Simulation summary

## Hf4 S5 (space group I4/m)
r2SCAN+rVV10 results
ρ_calc: 8.95 g cm⁻³
E_hull (compound itself excluded from the hull): 157 meV per atom
E_coh per atom: 6.29 eV per atom
Fermi-level density of states: 0.37 per eV per atom

## N5 Ta1 Y2 Zn2 (space group C2)
r2SCAN+rVV10 results
ρ_calc: 7.84 g cm⁻³
E_hull (compound itself excluded from the hull): -7 meV per atom
E_coh per atom: 5.69 eV per atom

## Al1 Mn3 Ta2 (space group R-3m)
r²SCAN results
net magnetization: 0.0 μB per atom

## Co1 O4 Pd1 Sr2 (space group Pmn21)
r2SCAN+U results
cell volume per atom: 14 A^3/atom

## double perovskite Cs2NaEuF6
GGA-PBEsol results
ΔE(f → empty bands) in the Hubbard-I limit: 9.0 eV

## O2 Rb1 Ru1 (space group Cmcm)
HSE06 results
calculated bandgap: 2.9 eV

## Mn1 O6 Sn1 V1 (space group P-31c)
r2SCAN+U+rVV10 results
ρ_calc: 5.14 g cm⁻³
E_hull (compound itself excluded from the hull): 278 meV per atom

## Al2 La1 V1 (space group R-3m)
r²SCAN results
maximum on-site magnetic moment: 2.52 Bohr magnetons
net magnetization: 0.00 T
magnitude of the spin polarization at the Fermi level: 0.00 %
energy gain of the FM state over the most stable alternative spin configuration: -280 meV per magnetic atom

## Hf1 Mg2 V1 (space group P4/nmm)
r²SCAN results
maximum on-site magnetic moment: 1.81 Bohr magnetons

## O2 Ti1 (space group P63/mmc)
r2SCAN+rVV10 results
ρ_calc: 3.95 g cm⁻³
E_coh per atom: 6.24 eV per atom
experimental value: O2 Ti1 (phase not stated): cohesive energy 1913 kJ/mol (atomisation enthalpy at 298 K); O2 Ti1 (rutile, P42/mnm): density 4.24 g/cm³ (specific gravity of mineral)

## Ag1 F12 Ga2 Mg2 N1 O1 (space group Cm)
HSE06 results
calculated bandgap: 3.1 eV

## Al2 Mn1 Sn1 (space group P-1)
r²SCAN results
formation energy: -0.1 eV per atom

## Mo1 O5 V2 (space group Cc)
r2SCAN+U results
ρ_calc: 5.26 g cm⁻³
E_hull (compound itself excluded from the hull): 45 meV per atom

## P4 Sb2 Zn3 (space group P21/c), NM calculation
r2SCAN+rVV10 results
formation energy: -0.2 eV per atom

## Cd1 F1 Na1 O1 (space group P4/mmm)
r²SCAN results
cell volume per atom: 13 A^3/atom

## Co9 Mn1 Si2 Tm5 Zr1 (space group R3m)
r²SCAN results
cell volume per atom: 15 A^3/atom

## Cd1 Mn4 O5 (space group I-4)
r2SCAN+U results
formation energy: -1.8 eV per atom

## Ag1 In1 Mg1 Te4 Zn1 (space group I-4)
r2SCAN+rVV10 results
net magnetization: 0.0 μB per atom

## Al3 Lu1 O6 (space group P21/c)
r²SCAN results
net magnetization: 0.0 μB per atom

## O5 Pd1 Ru1 Y1 (space group P21/c)
HSE06 results
formation energy: -1.7 eV per atom

## Fe1 La1 Si2 (space group Cmcm)
r²SCAN results
maximum on-site magnetic moment: 2.28 Bohr magnetons
net magnetization: 0.00 T
magnitude of the spin polarization at the Fermi level: 0.00 %
energy gain of the FM state over the most stable alternative spin configuration: -22 meV per magnetic atom

## B2 Cr1 Mo2 (201) (space group P4/mbm), NM calculation
GGA-PBEsol results
vacuum work function: 4.9 eV

## Bi2 Sb1 Te5 (space group P-3m1)
r2SCAN+rVV10 results
E_hull (compound itself excluded from the hull): 6 meV per atom
E_coh per atom: 2.75 eV per atom

## half-Heusler NbRuSb
r²SCAN results
calculated bandgap: 0.6 eV